Q: What does r2SCAN+rVV10 give for 88.3TiO$_{2}$-7.3La$_{2}$O$_{3}$-4.5Nb$_{2}$O$_{5}$ glass (mol%) (remark: a learned potential made the glass)?
A: The vibrational specific heat (harmonic, T = 500 K) is 0.692 J/g·K and the vibrational specific heat (harmonic, T = 600 K) is 0.717 J/g·K.

Task: estimate the r2SCAN+rVV10 result for non-crystalline Ga₁₅.₅In₁₁.₇Ge₅.₇Sn₄.₉O₆₂.₁ (remark: a learned potential made the glass).
Answer: vibrational specific heat (harmonic, T = 500 K) 0.502 J/g·K and vibrational specific heat (harmonic, T = 600 K) 0.519 J/g·K

Task: estimate the r2SCAN+rVV10 result for non-crystalline Hf₂₈.₉Al₁₁.₃O₂₉.₉N₂₉.₉ (remark: a learned potential made the glass).
Answer: vibrational specific heat (harmonic, T = 500 K) 0.344 J/g·K and vibrational specific heat (harmonic, T = 600 K) 0.357 J/g·K

Q: What does r2SCAN+rVV10 give for 34.6Al$_{2}$O$_{3}$-22.8Nb$_{2}$O$_{5}$-42.5HfO$_{2}$ glass (mol%) (remark: a learned potential made the glass)?
A: The vibrational specific heat (harmonic, T = 100 K) is 0.159 J/g·K, the vibrational specific heat (harmonic, T = 150 K) is 0.252 J/g·K, the vibrational specific heat (harmonic, T = 200 K) is 0.329 J/g·K, the vibrational specific heat (harmonic, T = 250 K) is 0.390 J/g·K, the vibrational specific heat (harmonic, T = 300 K) is 0.437 J/g·K and the vibrational specific heat (harmonic, T = 400 K) is 0.499 J/g·K.

Q: What does r2SCAN+rVV10 give for non-crystalline Si₂₄.₆Y₁₄.₄O₄₁.₅N₁₉.₅ (remark: a learned potential made the glass)?
A: The vibrational specific heat (harmonic, T = 100 K) is 0.203 J/g·K, the vibrational specific heat (harmonic, T = 150 K) is 0.318 J/g·K, the vibrational specific heat (harmonic, T = 200 K) is 0.413 J/g·K, the vibrational specific heat (harmonic, T = 250 K) is 0.491 J/g·K, the vibrational specific heat (harmonic, T = 300 K) is 0.554 J/g·K and the vibrational specific heat (harmonic, T = 400 K) is 0.645 J/g·K.

Q: What does r2SCAN+rVV10 give for non-crystalline HZO (Zr:Hf = 90:10) (remark: a learned potential made the glass)?
A: The vibrational specific heat (harmonic, T = 100 K) is 0.164 J/g·K, the vibrational specific heat (harmonic, T = 150 K) is 0.260 J/g·K, the vibrational specific heat (harmonic, T = 200 K) is 0.335 J/g·K, the vibrational specific heat (harmonic, T = 250 K) is 0.390 J/g·K, the vibrational specific heat (harmonic, T = 300 K) is 0.430 J/g·K and the vibrational specific heat (harmonic, T = 400 K) is 0.480 J/g·K.

Task: estimate the r2SCAN result for amorphous Fe39Co25P20B16 (remark: a learned potential made the glass).
Answer: vibrational specific heat (harmonic, T = 100 K) 0.234 J/g·K, vibrational specific heat (harmonic, T = 150 K) 0.339 J/g·K, vibrational specific heat (harmonic, T = 200 K) 0.406 J/g·K, vibrational specific heat (harmonic, T = 250 K) 0.449 J/g·K, vibrational specific heat (harmonic, T = 300 K) 0.478 J/g·K and vibrational specific heat (harmonic, T = 400 K) 0.511 J/g·K

Task: estimate the r2SCAN+rVV10 result for non-crystalline Si₃₄.₅Zr₆.₆O₁₂.₄N₄₆.₅ (remark: a learned potential made the glass).
Answer: vibrational specific heat (harmonic, T = 100 K) 0.167 J/g·K, vibrational specific heat (harmonic, T = 150 K) 0.296 J/g·K, vibrational specific heat (harmonic, T = 200 K) 0.414 J/g·K, vibrational specific heat (harmonic, T = 250 K) 0.517 J/g·K, vibrational specific heat (harmonic, T = 300 K) 0.602 J/g·K and vibrational specific heat (harmonic, T = 400 K) 0.729 J/g·K

Q: What does r2SCAN+rVV10 give for amorphous In89W11 oxide (remark: a learned potential made the glass)?
A: The vibrational specific heat (harmonic, T = 100 K) is 0.162 J/g·K, the vibrational specific heat (harmonic, T = 150 K) is 0.232 J/g·K, the vibrational specific heat (harmonic, T = 200 K) is 0.284 J/g·K, the vibrational specific heat (harmonic, T = 250 K) is 0.323 J/g·K, the vibrational specific heat (harmonic, T = 300 K) is 0.350 J/g·K and the vibrational specific heat (harmonic, T = 400 K) is 0.385 J/g·K.

Q: What does r2SCAN+rVV10 give for amorphous Ti85Zr15 oxide (remark: a learned potential made the glass)?
A: The vibrational specific heat (harmonic, T = 100 K) is 0.220 J/g·K, the vibrational specific heat (harmonic, T = 150 K) is 0.364 J/g·K, the vibrational specific heat (harmonic, T = 200 K) is 0.480 J/g·K, the vibrational specific heat (harmonic, T = 250 K) is 0.567 J/g·K, the vibrational specific heat (harmonic, T = 300 K) is 0.631 J/g·K and the vibrational specific heat (harmonic, T = 400 K) is 0.714 J/g·K.

Q: What does r2SCAN+rVV10 give for non-crystalline C:H (11 at.% H, mass density 3.221 g cm⁻³) (remark: a learned potential made the glass; the glass is under strong stress)?
A: The vibrational specific heat (harmonic, T = 100 K) is 0.0403 J/g·K, the vibrational specific heat (harmonic, T = 150 K) is 0.131 J/g·K, the vibrational specific heat (harmonic, T = 200 K) is 0.269 J/g·K, the vibrational specific heat (harmonic, T = 250 K) is 0.435 J/g·K, the vibrational specific heat (harmonic, T = 300 K) is 0.612 J/g·K and the vibrational specific heat (harmonic, T = 400 K) is 0.949 J/g·K.

Task: estimate the r2SCAN result for amorphous Co73Fe15B12 (remark: a learned potential made the glass).
Answer: vibrational specific heat (harmonic, T = 500 K) 0.452 J/g·K and vibrational specific heat (harmonic, T = 600 K) 0.459 J/g·K

Q: What does r2SCAN+rVV10 give for amorphous In61Zn30Sn9 oxide (remark: a learned potential made the glass)?
A: The vibrational specific heat (harmonic, T = 100 K) is 0.179 J/g·K, the vibrational specific heat (harmonic, T = 150 K) is 0.257 J/g·K, the vibrational specific heat (harmonic, T = 200 K) is 0.316 J/g·K, the vibrational specific heat (harmonic, T = 250 K) is 0.359 J/g·K, the vibrational specific heat (harmonic, T = 300 K) is 0.389 J/g·K and the vibrational specific heat (harmonic, T = 400 K) is 0.425 J/g·K.

Task: estimate the r2SCAN+rVV10 result for non-crystalline Al₁₉.₈B₁₇.₈Zr₂O₆₀.₄ (remark: a learned potential made the glass).
Answer: vibrational specific heat (harmonic, T = 500 K) 1.03 J/g·K and vibrational specific heat (harmonic, T = 600 K) 1.10 J/g·K

Q: What does r2SCAN+rVV10 give for non-crystalline Sn₂₀.₄Ga₁₀.₆W₃.₁O₆₅.₉ (remark: a learned potential made the glass)?
A: The vibrational specific heat (harmonic, T = 100 K) is 0.161 J/g·K, the vibrational specific heat (harmonic, T = 150 K) is 0.241 J/g·K, the vibrational specific heat (harmonic, T = 200 K) is 0.304 J/g·K, the vibrational specific heat (harmonic, T = 250 K) is 0.352 J/g·K, the vibrational specific heat (harmonic, T = 300 K) is 0.388 J/g·K and the vibrational specific heat (harmonic, T = 400 K) is 0.434 J/g·K.

Q: What does r2SCAN give for amorphous molybdenum-silicon-boron (62 at.% Mo, 10 at.% Si and 28 at.% B) (remark: a learned potential made the glass)?
A: The vibrational specific heat (harmonic, T = 500 K) is 0.354 J/g·K and the vibrational specific heat (harmonic, T = 600 K) is 0.362 J/g·K.